Calculated properties

## CsTi3Bi2Sb3 in P63/mmc
r2SCAN+rVV10 results
crystal density: 6.69 g cm⁻³
energy relative to competing phases: 20 meV/atom
energy of cohesion: 3.72 eV per atom
DOS(E$_{F}$): 0.50 per eV per atom

## BaAu in Pnma
GGA-PBE results
crystal density: 8.12 g cm⁻³
energy relative to competing phases: -48 meV/atom
energy of cohesion: 3.21 eV per atom
DOS(E$_{F}$): 0.65 per eV per atom

## Mo1 O3 in R3c
r2SCAN+rVV10 results
crystal density: 4.66 g cm⁻³
energy relative to competing phases: 16 meV/atom
energy of cohesion: 5.72 eV per atom
experimental value: Mo1 O3 (orthorhombic, Pnma): density = 4.6 g/cm³, cohesive energy = 2136 kJ/mol (atomization energy at 0 K)

## I2 Mg1 O6 in P2$_{1}$
r2SCAN+rVV10 results
crystal density: 4.83 g cm⁻³
energy relative to competing phases: -109 meV/atom
energy of cohesion: 3.46 eV per atom

## GaAlF6 in R-3
r²SCAN results
crystal density: 3.94 g cm⁻³
energy relative to competing phases: 4 meV/atom
energy of cohesion: 4.85 eV per atom

## Sc3Ir in Pm-3m
GGA-PBE results
crystal density: 6.90 g cm⁻³
energy relative to competing phases: 266 meV/atom
energy of cohesion: 5.30 eV per atom
DOS(E$_{F}$): 1.57 per eV per atom

## Bi2 Cl1 O4 Tl1 in P4/mmm
r2SCAN+rVV10 results
crystal density: 9.08 g cm⁻³
energy relative to competing phases: -16 meV/atom
energy of cohesion: 3.79 eV per atom

## Ce3 Ni4 Si4 in I4/mmm
r²SCAN results
crystal density: 6.77 g cm⁻³
energy relative to competing phases: 30 meV/atom
energy of cohesion: 5.22 eV per atom
DOS(E$_{F}$): 1.10 per eV per atom

## Au7 Ba2 Cs2 Sn2 in R$\bar{3}$m
GGA-PBE results
crystal density: 8.74 g cm⁻³
energy relative to competing phases: 82 meV/atom
energy of cohesion: 3.00 eV per atom
DOS(E$_{F}$): 0.46 per eV per atom

## Ir1 Mg1 Rh1 Si2 in P4/nmm
r²SCAN results
crystal density: 7.97 g cm⁻³
energy of cohesion: 5.45 eV per atom
DOS(E$_{F}$): 0.315 per eV per atom

## K2 S1 Te2 in Cc
r2SCAN+rVV10 results
crystal density: 3.68 g cm⁻³
energy of cohesion: 2.86 eV per atom

## chalcopyrite BeSiN$_{2}$ in I$\bar{4}$2d
r²SCAN results
crystal density: 3.25 g cm⁻³
energy relative to competing phases: -141 meV/atom
energy of cohesion: 5.91 eV per atom
experimental value: BeSiN2 (wurtzite, P63mc): density = 3.24 g/cm³ (calculated from lattice parameters, X-ray)